crystal; symmetry; functional; number of 2p electrons per fluorine atom in filled states; occupied F 2p band center relative to the valence band maximum [eV]
Tl₂KF₃; Immm; r2SCAN; 5.7; -2.55